Simulation summary

r2SCANh gives BaCaLaBiO6 [P42/nnm] a theoretical smallest valence-to-conduction band separation at the same k-point of 3.88 eV, a theoretical band gap with SOC of 3.81 eV, a ρ of 6.76 g/cm^3 and an energy relative to competing phases of 18 meV per atom.

HSE06 predicts that Sr5Mo2N7 [P-1] has a theoretical smallest valence-to-conduction band separation at the same k-point of 2.11 eV and a theoretical band gap with SOC of 2.08 eV.